Simulation summary

- Ba₂MgAs₂ in Cmc2₁, hydrogen interstitial (Hᵢ): DD-RSH-CAM (-/+) charge transition level above the VBM 0.89 eV, (-/+) charge transition level below the CBM 0.71 eV
- SrPdGe₂Si in I4mm, (101)-oriented surface, top layer Ge, then Pd: r2SCAN E_vac − EF 4.71 eV
- SrPd₂P₂ in I4/mmm, (001)-oriented surface, top layer a half layer of P, then 2 Pd: r2SCAN E_vac − EF 4.65 eV
- wurtzite ZnO in P6₃mc, silver–vacancy complex (Ag_Zn–V_O): HSE06 (remark: shallow levels aren't counted) most positive stable net charge 2 e, minimum stable defect charge q -1 e